As replacing S (site 3 of 3) in S3 Se1 Sn2 (space group Cm, No. 8) (doped with 5.56% arsenic) was studied in LDA (remark: doubtful: the moment doesn't fit the electron count, so bands are partly filled on this k-mesh), where its net spin magnetization integrated over the cell equals 0.555 μ_B and its largest local spin magnetic moment μ_spin equals 0.217 μ_B. Within AM05, a neutral Au vacancy in Au1 Bi2 K2 Rb3 (space group R-3m, No. 166) (32-atom host supercell) is found to have a net spin magnetization integrated over the cell of 0.969 μ_B and a largest local spin magnetic moment μ_spin of 0.202 μ_B. Cd replacing Bi in Bi2 Mn1 S4 (space group I41/amd, No. 141) (1 out of 8) was studied in DD-r2SCANH (remark: doubtful), where its net spin magnetization integrated over the cell equals 0.500 μ_B and its largest local spin magnetic moment μ_spin equals 4.305 μ_B. Within PBEsol, a neutral Po vacancy in Br6 Po1 Rb2 (space group I4/m, No. 87) (36-atom host supercell) (remark: doubtful: the moment doesn't fit the electron count, so bands are partly filled on this k-mesh) is found to have a net spin magnetization integrated over the cell of 1.829 μ_B and a largest local spin magnetic moment μ_spin of 0.328 μ_B. Within r2SCAN, a neutral S vacancy (site 3 of 4) in a sheet of Hf2ZrS4Se2 (27-atom cell) (remark: doubtful) is found to have a net spin magnetization integrated over the cell of 0.500 μ_B and a largest local spin magnetic moment μ_spin of 0.056 μ_B. A neutral O vacancy (next to 1 Mo) in Mo1 O10 Ti1 V2 (space group P4, No. 75) (28-atom host supercell) was studied in LDA, where its net spin magnetization integrated over the cell equals 1.999 μ_B. Within r2SCAN, S substituting for N in CsCdN3O6 (space group R3) (16.7% S) is found to have a net spin magnetization integrated over the cell of 1 μ_B and a largest local spin magnetic moment μ_spin of 0.175 μ_B. Within MS2, In replacing Ca in Bi1 Ca1 I1 O2 (space group I4mm, No. 107) (1 out of 5) is found to have a net spin magnetization integrated over the cell of 1 μ_B and a largest local spin magnetic moment μ_spin of 0.390 μ_B. Within r2SCAN, a neutral Na interstitial in Na3LaCl6 (space group R-3) (30-atom cell) is found to have a net spin magnetization integrated over the cell of 1 μ_B and a largest local spin magnetic moment μ_spin of 0.289 μ_B. Within PBEsol, a neutral Mo vacancy (site 1 of 2) in La3 Mo1 O6 (space group R-3, No. 148) (40-atom host supercell) (remark: not the ground state; doubtful: two programs disagree under PBEsol) is found to have a net spin magnetization integrated over the cell of 6 μ_B. Within PBEsol, I replacing S (site 4 of 4) in wurtz-kesterite Ag2ZnSiS4 (1 out of 16) (remark: doubtful: the k-mesh, or the interpolation on it, may be too coarse) is found to have a net spin magnetization integrated over the cell of 0.926 μ_B. Within PBEsol, a neutral Hf vacancy in Al1 Hf2 Pt2 Sb1 (space group Fdd2, No. 43) (24-atom host supercell) (remark: doubtful) is found to have a net spin magnetization integrated over the cell of 0.494 μ_B and a largest local spin magnetic moment μ_spin of 0.028 μ_B. Within LDA, Ti replacing In in Al3 In1 P4 (space group R3m, No. 160) (1 out of 4) is found to have a net spin magnetization integrated over the cell of 1.001 μ_B and a largest local spin magnetic moment μ_spin of 0.632 μ_B. Fe replacing Mn in βII-Li2MnSiO4 (1 out of 4) was studied in r2SCAN+rVV10, where its net spin magnetization integrated over the cell equals 19 μ_B and its largest local spin magnetic moment μ_spin equals 4.219 μ_B. Within PBEsol+SOC, a neutral P antisite on the S site in a sheet of Ag2 Cd1 P2 S6 (33-atom host supercell) is found to have a net spin magnetization integrated over the cell of 1 μ_B, a largest local spin magnetic moment μ_spin of 0.280 μ_B and a maximum absolute local orbital moment of 0.005 μ_B. Within AM05, a neutral Al vacancy (site 5 of 8) in Al8 As5 P1 Sb2 (space group Cm, No. 8) (32-atom host supercell) (remark: doubtful) is found to have a net spin magnetization integrated over the cell of 0.422 μ_B and a largest local spin magnetic moment μ_spin of 0.045 μ_B. Within BEEF-vdW, Ta substituting for Fe in rhombohedral BiFeO3 (space group R3c) (1 in 6) (remark: doubtful: the moment doesn't fit the electron count, so bands are partly filled on this k-mesh) is found to have a net spin magnetization integrated over the cell of 3.788 μ_B and a largest local spin magnetic moment μ_spin of 3.697 μ_B. Within r2SCAN, Cd replacing Sc in pyrochlore Sc2Si2O7 (1 out of 8) is found to have a net spin magnetization integrated over the cell of 0.999 μ_B and a largest local spin magnetic moment μ_spin of 0.091 μ_B. A neutral Ba vacancy in monoclinic Ba2CoSi2O7 (24-atom host supercell) was studied in rev-vdW-DF2, where its net spin magnetization integrated over the cell equals 7.999 μ_B and its largest local spin magnetic moment μ_spin equals 2.883 μ_B. Hf replacing vanadium in Cu1 Mn1 O4 V1 (space group Cmcm, No. 63) (1 out of 4) was studied in PBEsol (remark: not the ground state), where its net spin magnetization integrated over the cell equals 19 μ_B and its largest local spin magnetic moment μ_spin equals 3.621 μ_B. Ga replacing Zn in Mg1 S2 Zn1 (space group Pmc21, No. 26) (1 out of 8) was studied in r2SCAN, where its net spin magnetization integrated over the cell equals 0.997 μ_B and its largest local spin magnetic moment μ_spin equals 0.299 μ_B. Be replacing Fe (site 1 of 4) in Fe13 Ge3 (space group Pm-3m, No. 221) (1 out of 26) was studied in r2SCAN (remark: doubtful: two programs disagree under PBEsol), where its net spin magnetization integrated over the cell equals 62.88 μ_B. Within SCAN+rVV10, As replacing O (2-fold site) in alpha-V2O5 (1 out of 20) is found to have a net spin magnetization integrated over the cell of 5 μ_B and a largest local spin magnetic moment μ_spin of 1.013 μ_B. Mo replacing Sn in cubic SnO2 (space group Pa-3, No. 205) (doped with 6.25% molybdenum) was studied in r2SCAN+D3(BJ), where its net spin magnetization integrated over the cell equals 1.926 μ_B and its largest local spin magnetic moment μ_spin equals 1.268 μ_B.